DFT results

GaSiP [R3m] by r2SCAN -> elastic constant C33 205.7 GPa, elastic constant C44 51.68 GPa, Poisson's ratio (Hill average) 0.222, Vickers hardness (empirical estimate) 9.243 GPa, longitudinal speed of sound in a polycrystal 6.963 km/s, transverse speed of sound in a polycrystal 4.162 km/s
BeAg2SnTe4 (beryllium silver tin telluride) [I-42m] by PBEsol -> elastic constant C33 67.04 GPa, elastic constant C44 22.64 GPa, highest zone-centre vibration of the computed cell 461.7 cm⁻¹, Poisson's ratio (Hill average) 0.352, longitudinal speed of sound in a polycrystal 3.411 km/s, transverse speed of sound in a polycrystal 1.630 km/s
Ti2Zn2InGa intermetallic [P-6m2] by PBEsol -> elastic constant C33 197.5 GPa, elastic constant C44 82.05 GPa, Drude plasma energy (mean over directions) 1.720 eV, Drude plasma energy (in the basal plane) 1.603 eV, Drude plasma energy (along c) 1.933 eV, resistivity times mean free path, ρλ (mean over directions) 54.03 10⁻¹⁶ Ω m²
Na2AgCuTe2 (sodium silver copper telluride) [P-6m2] by PBEsol -> elastic constant C33 23.99 GPa, elastic constant C44 9.72 GPa, Poisson's ratio (Hill average) 0.294, longitudinal speed of sound in a polycrystal 3.193 km/s, transverse speed of sound in a polycrystal 1.726 km/s, elastic Debye temperature 196.9 K
Zr4CN3 [P-3m1] by PBEsol -> elastic constant C33 542.2 GPa, elastic constant C44 126.2 GPa, Poisson's ratio (Hill average) 0.245, longitudinal speed of sound in a polycrystal 7.975 km/s, transverse speed of sound in a polycrystal 4.634 km/s, elastic Debye temperature 668.1 K
CsCu2BiCl6 (cesium copper bismuth chloride) [R-3] by PBEsol -> elastic constant C33 17.39 GPa, elastic constant C44 3.22 GPa, Poisson's ratio (Hill average) 0.399, longitudinal speed of sound in a polycrystal 2.371 km/s
ordered Cd0.75Hg0.25Pt [I4/mmm] by HSE06 -> elastic constant C33 209.7 GPa, elastic constant C44 70.59 GPa, Poisson's ratio (Hill average) 0.338, longitudinal speed of sound in a polycrystal 3.798 km/s, transverse speed of sound in a polycrystal 1.877 km/s, elastic Debye temperature 243.2 K
Ti3ZnGa3Ge2 [P-62m] by PBEsol -> elastic constant C33 175.7 GPa, elastic constant C44 44.66 GPa, Poisson's ratio (Hill average) 0.355, longitudinal speed of sound in a polycrystal 4.992 km/s, transverse speed of sound in a polycrystal 2.367 km/s, elastic Debye temperature 319.5 K